Calculated properties

compound	symmetry	case	method	E_vac − EF [eV]
RuCo₃Ni₂	P3m1	(112̄0) facet, thickness t = 6.3 Å	DFT (PBEsol)	4.6